Computed values

compound, case, method, remark, intrinsic coercive field from the path's steepest slope (forward) [MV/cm], intrinsic coercive field from the path's steepest slope (backward) [MV/cm]
wurtzite AlN with Zr on 6.25% of the cation sites and compensating vacancies on 2.08% of the cation sites, "(0001) film at +3% biaxial strain, one quasi-random Al44Zr3N48 cell, uniform polarization reversal through the layered hexagonal structure", r2SCAN, the same calculation in r2SCAN+rVV10 missed its lab check; real films switch at far lower fields, 17.9, 18.0
polar orthorhombic (Pca21) ZrO2 with Lu on 6.25% of the cation sites and compensating vacancies on 1.56% of the O sites, "(111)-oriented film at -2% epitaxial strain, biaxial, one Zr30Lu2O63 special quasirandom structure, uniform switching through the Pbcm phase, oxygen ions passing through the cation planes", r²SCAN+rVV10, this method missed its lab check; real films switch at far lower fields, 14.1, 12.9
polar orthorhombic (Pca21) HfO2 with Gd on 6.25% of the cation sites and compensating vacancies on 1.56% of the O sites, "(111)-oriented film at +3% epitaxial strain, biaxial, one Hf30Gd2O63 special quasirandom structure, uniform switching through the Pbcm phase, oxygen ions passing through the cation planes", LDA, the same calculation in r2SCAN+rVV10 missed its lab check; real films switch at far lower fields, 22.2, 20.7
polar orthorhombic (Pca21) Hf0.5Zr0.5O2 with La on 3.12% of the cation sites and H on 1.56% of the anion sites, "stress-free, one quasi-random Zr16Hf15LaO63H cell, uniform polarization reversal through the tetragonal structure", LDA, the same calculation in r2SCAN+rVV10 missed its lab check; real films switch at far lower fields, 12.7, 12.3
polar orthorhombic (Pca21) HfO2 with Be on 3.12% of the cation sites and compensating vacancies on 1.56% of the O sites, "(111) film, -2% biaxial strain, Hf31BeO63 SQS cell, homogeneous polarization switching with polar and spacer layers interchanged", PBEsol, the same calculation in r2SCAN+rVV10 missed its lab check; real films switch at far lower fields, 12.9, 20.2
polar orthorhombic (Pca21) HfO2 with Sc on 12.5% of the cation sites and compensating vacancies on 3.12% of the O sites, "(001) film at +2% biaxial strain, one quasi-random Hf28Sc4O62 cell, uniform polarization reversal with the polar and spacer layers swapping roles", r²SCAN+rVV10, this method missed its lab check; the path passes a structure below both polar states; real films switch at far lower fields, 21.4, 14.8
wurtzite ZnS with Cd on 50% of the cation sites, "stress-free, one quasi-random Zn24Cd24S48 cell, uniform polarization reversal through the layered hexagonal structure", PBEsol, the same calculation in r2SCAN+rVV10 missed its lab check; real films switch at far lower fields, 34.6, 34.6
wurtzite-structure Zn0.67Mg0.33O with 4.17% of its cation sites occupied by Ca, "zero pressure, single Zn30Mg16Ca2O48 SQS realization, uniform (no nucleation or domain walls) switching through the layered hexagonal structure", LDA, the same calculation in r2SCAN+rVV10 missed its lab check; real films switch at far lower fields, 11.2, 11.3
polar orthorhombic (Pca21) HfO2 with Nd on 6.25% of the cation sites and compensating vacancies on 1.56% of the O sites, "biaxially strained (-2%) (111) film, single Hf30Nd2O63 SQS, coherent polarization reversal through the tetragonal structure", r²SCAN+rVV10, this method missed its lab check; real films switch at far lower fields, 9.7, 8.2
polar orthorhombic (Pca21) ZrO2 with Tm on 6.25% of the cation sites and compensating vacancies on 1.56% of the O sites, "fully relaxed, one Zr30Tm2O63 SQS, uniform shift-across (SA) switching path through Pbcm, O passing through the cation planes", r2SCAN, the same calculation in r2SCAN+rVV10 missed its lab check; real films switch at far lower fields, 16.2, 15.1
wurtzite-structure GaN with 33.3% of its cation sites occupied by Gd, "(0001)-oriented film at +1% epitaxial strain, biaxial, one Ga32Gd16N48 special quasirandom structure, uniform switching through the hexagonal layered (h-BN-type) phase", PBEsol, the same calculation in r2SCAN+rVV10 missed its lab check; real films switch at far lower fields, 26.0, 26.5
polar orthorhombic (Pca21) HfO2 with Lu on 6.25% of the cation sites and compensating vacancies on 1.56% of the O sites, "(111)-oriented film at +2% epitaxial strain, biaxial, one Hf30Lu2O63 special quasirandom structure, uniform switching through the Pbcm phase, oxygen ions passing through the cation planes", r²SCAN+rVV10, this method missed its lab check; real films switch at far lower fields, 20.4, 19.2